[r²SCAN] monoclinic Hf₆V₂Ge (#12): formation energy = -0.17 eV per atom
[B3LYP] tetragonal KLa₄AlTi₂O₁₂ (#123): calculated least direct gap = 4.36 eV, calculated band gap with spin-orbit coupling = 4.32 eV, density = 5.15 g/cm³, energy above competing phases = 106 meV/atom
[r2SCAN+rVV10] monoclinic RhZn₃Sb₃ (#6): magnetic moment = 0.00 μB per atom
[r2SCAN+rVV10] AlGeBi (I41md): volume = 28.9 Å³ per atom